When a film with its surfaces parallel to the (010) planes of intermetallic AlCu (≈8-Å-thick layer with the outermost Al substituted by Sn, indices in the ordered crystal's lattice basis) is calculated with r2SCAN, the E_vac − EF is 4.1 eV.